Simulation summary

When the reaction MoCp2Cl2* → Mo(cyclo[CCHCHCHCH])CpCl2* + H* on Mo(110) precovered with 9.1 NH per nm² (1.75 nm² cell) is calculated with harmonic transition-state theory on optB88-vdW//rev-vdW-DF2 (remark: the same calculation in rev-vdW-DF2 missed its lab check on clean surfaces' barriers; the layer has a lower arrangement that the search missed; the layer rearranges into a higher form than its reference, and a lower one may exist; the barrier may be too low, as DFT didn't follow the whole path; any barrier to entering the layer is left out; may be too fast, as any rise to the separated fragments isn't counted), the decadic logarithm of the reactive sticking coefficient at 300 °C in the absence of blocking by the layer is 0.0. When AlCl₃* → AlCl₂* + Cl* on the Al-terminated Al₃Ta(110) surface with 8.6 CH₃/nm² preadsorbed (1.4 nm² of surface per periodic cell) is calculated with harmonic transition-state theory on optB88-vdW//rev-vdW-DF2 (remark: the same calculation in rev-vdW-DF2 missed its lab check on clean surfaces' barriers; the layer has a lower arrangement that the search missed; any barrier to entering the layer is left out; no saddle was found on the path; may be too fast, as any rise to the separated fragments isn't counted), the decadic logarithm of the reactive sticking coefficient at 300 °C in the absence of blocking by the layer is -15.2. We ran harmonic transition-state theory on RPBE//rev-vdW-DF2 on the reaction Ru(C6H6)(chd)* → Ru(chd)* + C6H6* on Al-terminated RuAl(100) precovered with 1.2 chd per nm² (1.61 nm² cell, chd: 1,3-cyclohexadiene) (remark: DFT didn't follow the whole path; may be too fast, as any rise to the separated fragments isn't counted) and found that its decadic logarithm of the reactive sticking coefficient at 300 °C in the absence of blocking by the layer is -27.8. When the reaction Si2H6* → 2 SiH3* on Si-terminated CoSi2(111) precovered with 3.4 (EtCp) per nm² (1.49 nm² cell) is calculated with harmonic transition-state theory on RPBE//rev-vdW-DF2 (remark: the layer has a lower arrangement that the search missed; DFT didn't follow the whole path), the decadic logarithm of the reactive sticking coefficient at 300 °C in the absence of blocking by the layer is -35.3. When *CH₃OH → *CH₂OH + *H on Ir(111) predosed with oxygen to 9.7 atoms nm⁻² (1.03 nm² of surface per periodic cell) is calculated with harmonic transition-state theory on optB88-vdW//rev-vdW-DF2 (remark: the same calculation in rev-vdW-DF2 missed its lab check on clean surfaces' barriers; the barrier may be too high, as the path starts above the reactants' lowest state; the layer rearranges into a higher form than its reference, and a lower one may exist; the search may have missed a lower arrangement of the layer), the decadic logarithm of the reactive sticking coefficient at 300 °C in the absence of blocking by the layer is -9.7. We ran harmonic transition-state theory on RPBE//rev-vdW-DF2 on (CH₃)₂NNH₂(ads) → N(CH₃)₂(ads) + NH₂(ads) on EtCp-precovered Rh(111) (1.9 (EtCp) per nm²) (1.57 nm² of surface per periodic cell) (remark: any barrier to entering the layer is left out; may be too fast, as any rise to the separated fragments isn't counted) and found that its decadic logarithm of the reactive sticking coefficient at 300 °C in the absence of blocking by the layer is -7.4. We ran harmonic transition-state theory on RPBE//rev-vdW-DF2 on (CH₃)₃CNH₂(ads) → CH₃C(CH₂)(CH₃)NH₂(ads) + H(ads) on Ru(0001) with 1.3 nm⁻² of preadsorbed 2,4-dimethylpentadienyl (1.59 nm² cell, dmpd: 2,4-dimethylpentadienyl) (remark: any barrier to entering the layer is left out; may be too fast, as any rise to the separated fragments isn't counted) and found that its decadic logarithm of the reactive sticking coefficient at 300 °C in the absence of blocking by the layer is -12.1. We ran harmonic transition-state theory on rev-vdW-DF2 on the elementary step Ni(CO)₄* → Ni(CO)₃* + CO* on NiSi(111) (Ni/Si termination) precovered with 5.2 Cl per nm² (1.16 nm² of surface per periodic cell) (remark: this method missed its lab check on clean surfaces' barriers; the barrier may be far too high, as the path may not begin at the reactant's lowest pose; the layer rearranges into a higher form than its reference, and a lower one may exist; the search may have missed a lower arrangement of the layer; the barrier may be far too high, as the top wasn't joined to the reactant; no saddle, as the path falls straight to the products; may be too fast, as any rise to the separated fragments isn't counted) and found that its decadic logarithm of the reactive sticking coefficient at 300 °C in the absence of blocking by the layer is -10.0.